Computed values

A Si atom (bonded to 2 Cl, and to O of the surface) of intact adsorbed SiCl2 on α-cristobalite SiO2(101) surface with 2.4 OSi(CH3)3 and 2.4 OH groups per nm² (coverage 0.61 per nm²) was studied in r2SCAN on r2SCAN+rVV10 geometries (remark: one of several forms of this termination; at best metastable, as a reacted form is lower), where its Bader charge of Si (ground state) equals 1.55 e, its Bader charge of Si (with the core hole, counting its charge) equals 1.46 e and its adsorbate's gain of Bader electrons with the core hole (which overstates the charge transfer) equals 0.30.